β-MgMoO4 [C2/m], point defect Mn_Mo (site 2 of 2), 1 in 4 by LAK => net magnetic moment of the simulation cell (spin only) 1 μB, maximum spin magnetic moment on a single atom 0.921 μB